Simulation summary

We ran DFT (r2SCAN) on YTaN₂O (space group Ima2) and found that its hole mass (harmonic mean over directions) is 1.507 m_e, its shear modulus (Hill average) is 104.0 GPa, its Young's modulus (Hill average) is 269.5 GPa, its Poisson's ratio (Hill average) is 0.295 and its longitudinal speed of sound in a polycrystal is 6.521 km/s.

When Ga₆AlAs₇ (space group I-4m2) is calculated with DFT (r2SCAN), the volume is 23 Å³ per atom.

We ran MACE-MPA-0 (machine-learned potential) on Ba₂Cd₂P₂O (space group I4/mmm) (remark: without LO-TO splitting) and found that its highest zone-center phonon frequency is 372 cm⁻¹.

When Al₇N₂P₄As (space group R3m) is calculated with DFT (r2SCAN), the formation energy is -0.7 eV per atom.

Experimentally, MgCl2 (R-3m) has a cohesive energy of 1032.4 kJ/mol (298 K). We ran AFQMC on alpha-MgCl2 (space group R-3m) and found that its cohesive energy is 3.641 eV/atom.

We ran DFT (PBEsol) on PbB₂ZrS₆ (space group R-3) and found that its hole mass (harmonic mean over directions) is 0.582 m_e, its shear modulus (Hill average) is 20.92 GPa, its Young's modulus (Hill average) is 55.94 GPa, its elastic constant C11 is 113.3 GPa, its elastic constant C12 is 52.41 GPa and its elastic constant C13 is 44.91 GPa.

We ran PET-MAD-S 1.6 (machine-learned potential) on Ga₅B₃Sb₈ (space group R3m) and found that its shear modulus (Hill average) is 39.00 GPa, its Young's modulus (Hill average) is 96.67 GPa, its elastic constant C11 is 113.0 GPa, its elastic constant C12 is 33.49 GPa, its elastic constant C13 is 31.10 GPa and its elastic constant C33 is 141.2 GPa.

We ran vdW-DF-C09 on LaAlSeS (space group Pm) (remark: doubtful: it includes the strain energy of another functional's geometry) and found that its formation energy is -1.5 eV per atom.

When ordered YHf₀.₅Ti₁.₅Ir₂ (space group C222) (under uniaxial strain of -0.8% in the [100] direction) is calculated with PET-OMAD-S (machine-learned potential), the lowest optical phonon at the zone centre (negative if imaginary) is 62.16 cm⁻¹.

We ran DFT (PBEsol) on Na3ReO4 (space group I-42m) and found that its elastic constant C33 is 40.16 GPa, its elastic constant C44 is 16.09 GPa, its Poisson's ratio (Hill average) is 0.301, its longitudinal speed of sound in a polycrystal is 3.931 km/s, its transverse speed of sound in a polycrystal is 2.095 km/s and its elastic Debye temperature is 287.7 K.

When Pb₃Hg₅S₆Se₂ (space group P3m1) is calculated with DFT (PBEsol), the formation energy is -0.2 eV per atom.

We ran hybrid DFT (HSE06) on diindium monoxide (space group P6₃mc) and found that its formation energy is -0.6 eV per atom.

When SnGeSi4 (space group P3m1) is calculated with DFT (r2SCAN), the elastic Debye temperature is 434.3 K.

When Na₂LiO₃ (space group Cm) is calculated with DFT (LDA) (remark: doubtful: it includes the strain energy of another functional's geometry), the energy of mixing from LiO and NaO in the C2/m structure is 37.51 meV/atom.

We ran DFT (r2SCAN) on ordered AlP₀.₈Sb₀.₂ (space group R3m) ((0001) in-plane biaxial strain of -0.5%) and found that its lowest optical phonon at the zone centre (negative if imaginary) is 53.02 cm⁻¹, its mean lattice thermal conductivity at 300 K is 36.46 W/(m K), its lattice thermal conductivity across the c axis at 300 K is 48.40 W/(m K) and its mean lattice thermal conductivity at 300 K with a single isotope of each element is 36.75 W/(m K).

We ran r2SCAN+rVV10 on B4NP3 (space group P3m1) and found that its mean electron effective mass is 0.28 electron masses.

When FrAu₂CuS₂ (space group C2/m) is calculated with DFT (PBEsol) (remark: without LO-TO splitting), the highest zone-center phonon frequency is 397 cm⁻¹.

We ran DFT (r2SCAN) on GaInNAs (space group Pmn2₁) and found that its lattice constant a is 3.778 Å, its lattice constant b is 7.472 Å, its lattice constant c is 5.310 Å, its density is 6.058 g/cm³, its mean distance to the nearest neighbour is 2.121 Å and its shortest distance from Ga to its first shell of neighbours is 1.940 Å.

When MgNi₂Si₂ (space group I4/mmm) is calculated with DFT (r2SCAN), the lattice constant a is 3.806 Å, the lattice constant c is 9.545 Å, the density is 4.752 g/cm³ and the mean distance to the nearest neighbour is 2.397 Å.

When Cu2AuSn2 (space group P3m1) (at 3 GPa) is calculated with DFT (PBEsol), the density of states within about 0.2 eV of the Fermi level is 0.382 states/eV per atom.

When TeAsBr (space group P3m1) is calculated with PET-OMat-S+D3(BJ) (machine-learned potential), the formation energy is -0.4 eV per atom.

When Sr₅MgSeS₅ (space group Cm) is calculated with HISS, the computed band gap is 3.8 eV.

We ran PET-MAD-S 1.6 (machine-learned potential) on ordered CuIn₀.₅Al₀.₅Se₁.₅S₀.₅ (space group P1) and found that its volume is 22 Å³ per atom.

We ran optB88-vdW on VPt (space group P4/mmm) (under uniaxial strain of -2% in the [001] direction) and found that its computed band gap is 0.0 eV.